Simulation summary

HSE06 predicts that pyrochlore Bi2Sn2O7 in Fd-3m has a calculated smallest direct gap of 4.242 eV.
GW (G₀W₀@HSE06) predicts that SrPb$_2$Te$_3$ in Immm (at the lattice parameters of SrSn$_2$Te$_3$) has a calculated smallest direct gap of 1.876 eV.
PET-OMat-S (machine-learned potential) predicts that Ti2Mn2Pt2AlGe in P-4m2 has a shear modulus (Hill average) of 54.69 GPa, a Young's modulus (Hill average) of 148.7 GPa, an elastic constant C11 of 267.1 GPa, an elastic constant C12 of 106.2 GPa, an elastic constant C13 of 156.3 GPa and an elastic constant C33 of 210.3 GPa.
r2SCAN gives hexagonal SrNiO3 in P63/mmc (+1.6% biaxial strain in the (11-20) plane) a volume of 12.1 Å³/atom.
PBEsol predicts that Al$_2$TeO$_6$ in P$\bar{3}$1m has an elastic Debye temperature of 852.0 K.
PBEsol predicts that Cu$_3$Se$_2$ in R32 (biaxially strained by +3.6% in the (0001) plane, cell otherwise fixed) has a calculated band gap of 0.00 eV.
MS-B86bl gives Lu$_3$As$_2$Se in P$\bar{3}$m1 (remark: doubtful: the cell isn't fully relaxed) a calculated band gap of 0.00 eV.
PBEsol+DMFT predicts that Hf$_3$Mo$_2$Se$_9$Te in P3m1 has a largest lasting moment of a d shell in the paramagnet of 0.521 μB, a largest instantaneous moment of a d shell of 1.964 μB and a mass enhancement of the quasiparticles of 1.296.